First-principles data

r2SCAN on HSE06 geometries gives B on N's site in BN (F-43m) (charge +1, spin 1/2, about Cs symmetry, nucleus: B with 3 N at 1.52 to 1.58 Å and 1 B at 1.61 Å, 1.61 Å from the atom with the most spin, mean of 2 alike) (remark: the ground state is unsure; in a test radical the isotropic part was over 25% off the all-electron value) an isotropic ¹¹B hyperfine coupling constant of 6.26 MHz and a b(¹¹B) (A∥ = a + 2b) of 6.04 MHz.